Simulation summary

Crystal, Symmetry, System, Method, "Seebeck coefficient (1e+18 cm⁻³ doping, 600 K) [μV K⁻¹]", "Seebeck coefficient (1e+19 cm⁻³ doping, 600 K) [μV K⁻¹]", "Seebeck coefficient (1e+20 cm⁻³ doping, 600 K) [μV K⁻¹]", "Seebeck coefficient (1e+21 cm⁻³ doping, 600 K) [μV K⁻¹]"
Zn2P2S6, C2/m, holes, HSE06 with spin–orbit coupling, 655, 458, 264, 94